RPA@r²SCAN run on dichromium nitride [No. 136] finished: E − E(P-31m) = 60.01 meV/atom
DFT-LDA run on Ag1 Cu8 [No. 148] (remark: doubtful: it includes the strain energy of another functional's geometry) finished: E − E(P-31m) = 1.09 meV/atom